Calculated properties

Within rev-vdW-DF2, the band of the Si-O stretch of OH bonded to Hf and Si (one mode per cell) at the reacting site before the step O-HfCl3* + iPrOH → O-HfCl2(OiPr)* + HCl (earlier: HfCl4 binds at O-H and loses Cl as HCl) on α-cristobalite SiO$_2$(101) surface with 4.9 single silanol groups per nm² (slab model with a cell area of 1.6 nm²) (remark: not checked against measurements; less sure, as it couples to atoms that were held) is found to have an infrared intensity (per cell, field normal to the surface) of 40 km/mol.